- hydroxylated α-cristobalite SiO2(101) surface with a single-silanol density of 4.9 OH/nm², etch step (*O)3Si(OH) + SF4(g) → (*O)3SiF + SF3(OH)(g) (SF4 replacing OH), lateral cell area of 1.63 nm²: transition-state theory on HSE06-D3(BJ)//r2SCAN+rVV10 (remark: r2SCAN+rVV10 missed its lab check on barriers) lg(r/s⁻¹) per free surface site at 25 °C, starting from the gas at a pressure of 1 Torr -10.8, lg(r/s⁻¹) per free surface site at 250 °C, starting from the gas at a pressure of 1 Torr -6.1, lg(r/s⁻¹) per free surface site at 600 °C, starting from the gas at a pressure of 1 Torr -3.4, common logarithm of the elementary-step rate constant in s⁻¹ at 25 °C, referenced to the adsorbed state -6.7, common logarithm of the elementary-step rate constant in s⁻¹ at 250 °C, referenced to the adsorbed state 0.8, common logarithm of the elementary-step rate constant in s⁻¹ at 600 °C, referenced to the adsorbed state 4.8
- gas-phase electron-impact dissociative ionization SnH3(NCO) + e⁻ → H⁺ + SnH2(NCO) + 2e⁻: ωB97M-V//ωB97X-D3(BJ) (remark: not checked against measurements) E_th (thermochemical, 0 K) 16.60 eV